## Zr3O (space group P6322), (11-20) slab, d_slab = 14.0 Å
DFT-HSE06 results
remark: doubtful: it includes the strain energy of another functional's geometry
surface energy: 2.39 J/m2

## La4AuAg2Ga (space group R-3m), (10-10) slab, d_slab = 7.6 Å
PET-OMAD-S (machine-learned potential) results
surface energy: 0.84 J/m2

## Au3In2Sn (space group P21/m), (010) slab, d_slab = 7.7 Å
MS-B86bl results
remark: doubtful: it includes the strain energy of another functional's geometry
surface energy: 0.53 J/m2

## Y4AlCl5 (space group C2/m), (010) surface, 7.5 Å film
DFT-PBEsol results
surface energy: 0.69 J/m2